Q: What does r2SCAN with HSE06's shift give for Si₀.₇₂Y₀.₂₈OxNy glass (N/(N+O) = 0.52) (remark: a learned potential made the glass)?
A: The theoretical optical band gap Eg from the Tauc plot is 4.65 eV and the n at 633 nm is 1.935.

Task: estimate the r2SCAN with HSE06's shift result for Ti₀.₆₈Hf₀.₂Te₀.₁₂O₂ glass (remark: a learned potential made the glass).
Answer: theoretical optical band gap Eg from the Tauc plot 3.86 eV and n at 633 nm 2.320

Task: estimate the r2SCAN+rVV10 result for amorphous Zn38Sn34In28 oxide (remark: a learned potential made the glass).
Answer: density 6.379 g/cm³, Young's modulus (Y) 110 GPa, mean number of nearest neighbours around a cation 5.23, average distance between bonded atoms 2.074 angstrom and formation energy E_f -1.71 eV atom⁻¹

Task: estimate the r2SCAN+rVV10 result for Sn₀.₇₄Ga₀.₁₄Ge₀.₀₆W₀.₀₆O₁.₉₉ glass (remark: a learned potential made the glass).
Answer: density 6.191 g/cm³, Young's modulus (Y) 110 GPa, mean number of nearest neighbours around a cation 5.56, average distance between bonded atoms 2.017 angstrom and formation energy E_f -1.78 eV atom⁻¹

Q: What does r2SCAN+rVV10 give for amorphous Al58Mg21Ti21 oxide (remark: a learned potential made the glass)?
A: The density is 3.263 g/cm³, the Young's modulus (Y) is 127 GPa, the mean number of nearest neighbours around a cation is 4.74, the average distance between bonded atoms is 1.874 angstrom and the formation energy E_f is -3.19 eV atom⁻¹.

Q: What does r2SCAN+rVV10 give for C-H glass (50 at.% H, balance C, ρ = 2.273 g/cm³) (remark: a learned potential made the glass)?
A: The Young's modulus (Y) is 288 GPa, the ⟨CN⟩ is 3.83, the average distance between bonded atoms is 1.497 angstrom, the formation energy E_f is 0.180 eV atom⁻¹ and the calculated pressure is 32 GPa.

Q: What does r2SCAN with HSE06's shift give for In$_{2}$O$_{3}$–ZnO–MgO glass (38.9 mol% In$_{2}$O$_{3}$, 50 mol% ZnO, 11.1 mol% MgO) (remark: a learned potential made the glass)?
A: The n at 633 nm is 2.126.

Task: estimate the r2SCAN with HSE06's shift result for amorphous Sn76Ga14Zn10 oxide (remark: a learned potential made the glass).
Answer: n at 633 nm 2.068

Q: What does r2SCAN with HSE06's shift give for Sn₀.₆Al₀.₄O₁.₈ glass (remark: a learned potential made the glass)?
A: The theoretical optical band gap Eg from the Tauc plot is 2.99 eV and the n at 633 nm is 1.934.

Q: What does DFT-r2SCAN give for In₀.₄Zn₀.₄Ga₀.₁Sn₀.₁O₁.₃₅ glass (remark: a learned potential made the glass)?
A: The DC dielectric constant is 14.9.

Task: estimate the DFT-r2SCAN result for Zn₀.₄₉In₀.₃₉Al₀.₁₂O₁.₂₅₅ glass (remark: a learned potential made the glass).
Answer: DC dielectric constant 13.2

Q: What does r2SCAN+rVV10 give for amorphous Ge35S50Te15 (remark: a learned potential made the glass)?
A: The density is 3.521 g/cm³, the Young's modulus (Y) is 20.5 GPa, the ⟨CN⟩ is 2.69, the average distance between bonded atoms is 2.334 angstrom and the formation energy E_f is -0.202 eV atom⁻¹.

Q: What does r2SCAN+rVV10 give for Zr₀.₆₁Ta₀.₂₆La₀.₁₃O₂.₀₆₅ glass (remark: a learned potential made the glass)?
A: The density is 6.386 g/cm³, the Young's modulus (Y) is 112 GPa, the mean number of nearest neighbours around a cation is 6.46, the average distance between bonded atoms is 2.152 angstrom and the formation energy E_f is -3.51 eV atom⁻¹.

Q: What does DFT-r2SCAN give for Si–H glass (76 at.% Si and 24 at.% H, ρ = 2.285 g/cm³) (remark: a learned potential made the glass)?
A: The DC dielectric constant is 15.6.

Q: What does r2SCAN+rVV10 give for amorphous Ti68Nb26Si6 oxide (remark: a learned potential made the glass)?
A: The density is 3.937 g/cm³, the Young's modulus (Y) is 96.1 GPa, the mean number of nearest neighbours around a cation is 5.44, the average distance between bonded atoms is 1.922 angstrom and the formation energy E_f is -3.13 eV atom⁻¹.

Task: estimate the r2SCAN+rVV10 result for amorphous Ti87La13 oxide (remark: a learned potential made the glass).
Answer: density 4.256 g/cm³, Young's modulus (Y) 109 GPa, mean number of nearest neighbours around a cation 5.90, average distance between bonded atoms 2.039 angstrom and formation energy E_f -3.38 eV atom⁻¹

Q: What does r2SCAN with HSE06's shift give for B₀.₅₁Si₀.₂₇Al₀.₂₂OxNy glass (N/(N+O) = 0.34) (remark: a learned potential made the glass)?
A: The theoretical optical band gap Eg from the Tauc plot is 5.44 eV and the n at 633 nm is 1.692.

Q: What does r2SCAN+rVV10 give for Zr₀.₆₅Si₀.₂₁Mg₀.₁₄O₁.₈₆ glass (remark: a learned potential made the glass)?
A: The density is 4.603 g/cm³, the Young's modulus (Y) is 122 GPa, the mean number of nearest neighbours around a cation is 5.67, the average distance between bonded atoms is 2.039 angstrom and the formation energy E_f is -3.42 eV atom⁻¹.

Q: What does r2SCAN+rVV10 give for amorphous Sn62Si29In9 oxide (remark: a learned potential made the glass)?
A: The density is 5.337 g/cm³, the Young's modulus (Y) is 98.4 GPa, the mean number of nearest neighbours around a cation is 5.31, the average distance between bonded atoms is 1.975 angstrom and the formation energy E_f is -2.05 eV atom⁻¹.

Task: estimate the a learned potential result for amorphous Si62Al33Ti5 oxide.
Answer: density 2.366 g/cm³, number of atoms per unit volume 69.56 atoms/nm³ and mean cation co-ordination number 4.092

Q: What does DFT-r2SCAN give for La₀.₆₄Mg₀.₂₉Si₀.₀₇O₁.₃₉ glass (remark: a learned potential made the glass)?
A: The DC dielectric constant is 21.9.

Q: What does DFT-r2SCAN give for Ge₂₂S₆₅Se₁₃ glass (remark: a learned potential made the glass)?
A: The DC dielectric constant is 5.69.

Q: What does DFT-r2SCAN give for Si₀.₃₈B₀.₃₄Al₀.₂₈O₁.₆₉ glass (remark: a learned potential made the glass)?
A: The DC dielectric constant is 4.29.

Task: estimate the r2SCAN with HSE06's shift result for Ge₂₁Te₇₉ glass (remark: a learned potential made the glass).
Answer: n at 1550 nm 4.522

Q: What does DFT-r2SCAN give for Si₀.₆₉Ca₀.₃₁OxNy glass (N/(N+O) = 0.32) (remark: a learned potential made the glass)?
A: The DC dielectric constant is 9.11.

Task: estimate the DFT-HSE06 result for As₁₅Se₆₆.₃Te₁₈.₇ glass (remark: a learned potential made the glass).
Answer: theoretical gap without tail states 1.83 eV

Q: What does DFT-r2SCAN give for Ge₀.₃₉Ba₀.₃₇Si₀.₂₄O₁.₆₃ glass (remark: a learned potential made the glass)?
A: The DC dielectric constant is 9.63.

Q: What does DFT-r2SCAN give for glassy B₁₈Co₇₂Ta₁₀ (remark: a learned potential made the glass)?
A: The density is 9.827 g/cm³, the ⟨CN⟩ is 12.2, the average distance between bonded atoms is 2.462 angstrom and the formation energy E_f is 0.0113 eV atom⁻¹.

Task: estimate the r2SCAN with HSE06's shift result for Hf₀.₅₁Si₀.₄Zr₀.₀₉O₂ glass (remark: a learned potential made the glass).
Answer: theoretical optical band gap Eg from the Tauc plot 5.76 eV and n at 633 nm 1.872

Task: estimate the r2SCAN+rVV10 result for Ta₀.₆₆Al₀.₃₄O₂.₁₆ glass (remark: a learned potential made the glass).
Answer: density 6.480 g/cm³, Young's modulus (Y) 96.0 GPa, mean number of nearest neighbours around a cation 5.20, average distance between bonded atoms 1.906 angstrom and formation energy E_f -3.07 eV atom⁻¹

Q: What does DFT-r2SCAN give for Si₀.₈₆La₀.₁₄OxNy glass (N/(N+O) = 0.06) (remark: a learned potential made the glass)?
A: The DC dielectric constant is 6.48.

Q: What does r2SCAN+rVV10 give for amorphous Al37Hf32Zr31 oxynitride with 28% N (remark: a learned potential made the glass)?
A: The density is 6.307 g/cm³, the Young's modulus (Y) is 156 GPa, the mean number of nearest neighbours around a cation is 5.44, the average distance between bonded atoms is 2.048 angstrom and the formation energy E_f is -2.92 eV atom⁻¹.